Calculated properties

[DFT-r2SCAN] am-InGaZnO4, In atom (with a share of the trapped electrons; neighbours O at 2.17, 2.19, 2.26, 2.30 and 2.31 Å; nearest metal In at 2.97 Å; 3.21 Å from the defect) at interstitial H (charge -1; as a hydroxyl; nearest metals Ga at 2.5 Å, Ga at 2.5 Å, Ga at 2.8 Å, Ga at 2.9 Å and In at 3.0 Å) (remark: a learned potential made the glass; metals trap two of the electrons, and in HSE06 such forms are almost never as stable as charge +1; includes a lasting rearrangement of the glass): number of s electrons gained within the atom's sphere on introducing the defect = 0.06